Formula, Symmetry, Functional, Energy of mixing from V and Cr in the Im-3m structure [meV/atom]
VCr, #221, RPA@r2SCAN, -61.91